First-principles data

| crystal | symmetry | case | theory | remark | C$_{Q}$(²⁵Mg) [MHz] | net spin within the atom's Voronoi cell [electrons] |
|---|---|---|---|---|---|---|
| B1 MgO | - | defect pair of Na replacing Mg and Na replacing Mg, charge 0, spin 1, about D2h symmetry, nucleus: Mg with 6 O at 2.03 to 2.12 Å, 2.05 Å from the atom with the most spin, mean of 4 alike | PBEsol on HSE06 geometries | HSE06, which gave the structure, may spread the hole too far; not a gapped ground state in this method | -4.05 | -0.001 |
| wurtzite AlN | #186 | defect pair of Be replacing Al and Mg replacing Al, charge 0, spin 1, about C1 symmetry, nucleus: Mg with 4 N at 1.99 to 2.21 Å, part of the defect, 3.8 Å from the atom with the most spin | DD-PBE0 on HSE06 geometries | - | 18.4 | 0.034 |
| α-Al$_{2}$O$_{3}$ | - | defect pair of Mg replacing Al and Mg replacing Al, charge -1, spin 1/2, about C1 symmetry, nucleus: Mg with 6 O at 1.95 to 2.06 Å, part of the defect, 2.02 Å from the atom with the most spin | r²SCAN on HSE06 geometries | - | 4.92 | -0.002 |
| hexagonal BN | - | defect pair of Mg replacing B and Mg replacing B, at the measured lattice, charge -1, spin 1/2, about C1 symmetry, nucleus: Mg with 4 N at 1.89 to 2.37 Å, part of the defect, 2.0 Å from the atom with the most spin | PBEsol on HSE06 geometries | this charge is never the stable one | -15.3 | 0.000 |